- CaSrSi2N2 in P2_1/m: PBEsol density of states within about 0.4 eV of the Fermi level 0.137 states/eV per atom
- Al2NiSr in R3m, Ag replacing Ni, 7.69% Ag-doped: HSE06 density of states within about 0.4 eV of the Fermi level 0.457 states/eV per atom
- Mn3CuAl4 in P4/mmm, Zn substituting for Mn (site 2 of 2), 1 in 12: r2SCAN density of states within about 0.4 eV of the Fermi level 0.409 states/eV per atom, spin polarisation near the Fermi level -20.88 %, net spin moment of the cell 30.18 μB, largest spin moment on one atom 3.068 μB
- AlTi3Rh6Ir6 in Fmm2: HSE06 density of states within about 0.4 eV of the Fermi level 0.561 states/eV per atom, energy of mixing from Ir3Rh3Al2 and Ir3Rh3Ti2 in the Pmmm structure -8.984 meV/atom
- Zn4PtMg5 in P4/mmm, neutral vacant Zn site (8-fold site), supercell of 40 atoms: OFR2 density of states within about 0.4 eV of the Fermi level 0.311 states/eV per atom
- Ni3O8 in R-3, S substituting for O (4-fold site), 1 in 24: PBEsol (remark: not the ground state; doubtful) density of states within about 0.4 eV of the Fermi level 0.469 states/eV per atom, spin polarisation near the Fermi level -12.31 %, net spin moment of the cell 0.475 μB, largest spin moment on one atom 1.192 μB
- UReB4 in Cmmm, Hf substituting for U, 1 in 4: PBEsol density of states within about 0.4 eV of the Fermi level 0.622 states/eV per atom
- Ru3Mn3V2 in R3m, neutral vacant Ru site (site 2 of 3), supercell of 32 atoms: r2SCAN (remark: doubtful) density of states within about 0.4 eV of the Fermi level 0.824 states/eV per atom, spin polarisation near the Fermi level 0.80 %, net spin moment of the cell 41.98 μB, largest spin moment on one atom 3.844 μB